First-principles data

surface of dried amorphous SiO2, with exposed Si atoms under strain and 1.4 free OH per square nanometre, surface O atom (bonded to Si, and to C of the adsorbate; 1.8 Å below the adsorbate-free surface's top heavy atom) beside reacted CF2 (inserted into a surface Si-O bond), surface coverage 0.69 nm⁻² / HSE06 ΔSCF on r2SCAN+rVV10 geometries (remark: its lab check passed, but had no case like this; one small patch, and a learned potential made the glass; the surface is metastable, as it has a lower form; other products may be lower) / core-level O 1s binding energy (from the vacuum level of the adsorbate-free surface, calibrated to one measured line): 538.80 eV / core-level O 1s binding-energy shift (relative to the substrate's own line): 0.64 eV
non-crystalline HfO2 carrying 6.7 OH per nm² of surface, surface O atom (bonded to H and 2 Hf, and to Hf of the adsorbate; donating an H bond to O; 2.5 Å below the adsorbate-free surface's top heavy atom) beside intact adsorbed HfF4, surface coverage 0.84 nm⁻² / HSE06 ΔSCF on r2SCAN+rVV10 geometries (remark: its lab check passed, but had no case like this; one small patch, and a learned potential made the glass) / core-level O 1s binding energy (from the vacuum level of the adsorbate-free surface, calibrated to one measured line): 535.72 eV / core-level O 1s binding-energy shift (relative to the substrate's own line): 1.37 eV